Computed values

- thermal ALD of RuAl on Al-terminated RuAl(100) from Ru(dmbd)(CO)3, then AlCl3, then H2, doses: 10 Pa for 2 s then 100 Pa for 10 s then 100 Pa for 10 s, with 5 s purges, dmbd: 2,3-dimethylbutadiene: a mean-field microkinetic model on r²SCAN+rVV10//rev-vdW-DF2 (worse than guessing on published processes) (remark: this model missed its lab check; growth from the precursor alone may be false; the model has no sink for the precursor's carbon, so any that stays limits growth; no growth of RuAl, with solid Al2O3 favoured; that may be false, as this functional puts deposition too far uphill; not yet steady) net Al loading per cycle at T = 400 °C 0.023 atoms/nm², net Ru loading per cycle at T = 400 °C 0.0089 atoms/nm²
- otherwise H-covered Si(001) with a (2×1) reconstruction, reaction Si3H8(g) → Si2H5* + SiH3* (dissociative adsorption; Si2H5 goes to the Ge atom and SiH3 to the Si atom) at the two atoms of one dimer (bare Si and bare Ge), 2.36 nm² simulation cell: r²SCAN+rVV10 change in activation energy on including ZPE, with the adsorbed state as the initial state 0.01 eV, ZPE correction to the transition state energy, referenced to the separated reactants 0.03 eV, ZPE shift of the initial-state adsorption energy (before reaction) 0.03 eV, ΔZPE of reaction (separated reactants → product) 0.05 eV
- Au2Be in I4/mmm: r2SCAN lattice parameter a 2.896 Å, c-axis lattice parameter 10.266 Å
- Ti₂AlN in P6₃/mmc, no. 194, bound H–vacancy pair, with the vacancy on the Ti site,, H coordinated by 1 Al and 2 Ti: r2SCAN H vibrational energy ħω (lowest of three modes, frozen host lattice) 112 meV, energy quantum of the second-highest of the three localised hydrogen vibrations with the host held fixed 159 meV, highest vibrational mode energy ħω of H (host atoms fixed) 186 meV
- amorphous Si₂N₂O (1.7 NH₂/nm², 3.4 OH/nm², 3.4 NH/nm²), reaction O-H* + PH3 → O-PH2* + H2, cell footprint 1.18 nm², gas pressure set to 10 Pa: transition-state theory on HSE06-D3(BJ)//r²SCAN+rVV10 (remark: r2SCAN+rVV10 missed its lab check on sticking probabilities; its edge-sharing tetrahedra may be unusually reactive; one patch of a glass that a learned potential made; the slab has a lower form; with estimated vibrations) log10 of the forward rate constant from the adsorbed state (s⁻¹) at 250 °C -15.0
- indium gallium zinc oxide in P2/m, no. 10, V_In-Hᵢ associate, Ga and Zn ordered in rows, charge -2, Cs symmetry, local vibrational mode: the 2nd highest of 3, a bend or wag of H across its bond to O: HSE06 at r²SCAN's lattice harmonic vibrational frequency 836 1/cm
- SnO₂ (tetragonal, P42/mnm) with 4.17% As occupancy of the Sn site (1.1×10²¹ cm⁻³), periodic dopants in charge state q = 0, undoped lattice parameters from r2SCAN: r2SCAN (remark: the same calculation in HSE06 missed its lab check) change in the electron optical mass on including SOC (rigid bands of the undoped host filled with as many electrons) 0.0 %
- a-Al₂O₃, reaction Al-O + NH3 → Al-NH2 + H-O of one molecule with one Al-O bond, one bond chosen as representative, 1.82 Å long, coordination 5 O at the attacked Al and 3 Al at the leaving O, angles to the bond at that O 118° and 132°: transition-state theory on r²SCAN+rVV10 (remark: not checked against measurements; a learned potential made the glass; other bonds change too; may be several orders of magnitude too high; the search is unsure in glasses with a metal; the attacked bond doesn't fully break; no tunnelling or back reaction) log10 of the reaction rate per bond in s⁻¹ at 25 °C, in equilibrium with the gas at 1 bar -38.3